First-principles data

HSE gives substitutional Pt on the Ga site in As1 Ga1 (charge +1, spin 1, about Cs symmetry, nucleus: As with 1 Pt at 2.44 Å and 3 Ga at 2.47 to 2.48 Å, 2.44 Å from the atom with the most spin) (remark: the ground state is unsure; sensitive to the k-mesh) an arsenic-75 quadrupolar coupling constant CQ of 33.5 MHz, a ηQ of 0.38, a Voronoi spin population of the atom of 0.255 electrons, a s-projected spin magnetization within the atom's PAW sphere of 0.011 electrons, a p-orbital spin population in the atom's PAW sphere of 0.122 electrons and a d-projected spin magnetization within the atom's PAW sphere of 0.002 electrons.